DFT results

MACE-MPA-0 (machine-learned potential) predicts that In7P3Sb4 in Imm2, #44 has a lowest zone-centre optic mode frequency (negative when imaginary) of 30.19 cm-1.